DFT results

Formula	Space group	Case	Method	Electron affinity [eV]
(010) Ba3SiI2 surface	Fddd, orthorhombic	top layer Ba, then BaSiI2, from the bulk band edges	r2SCAN+rVV10	2.3
Hg2ZnS3	Cmc21	(110) surface, ending in HgZnS over S, from the bulk band edges	HSE06	5.0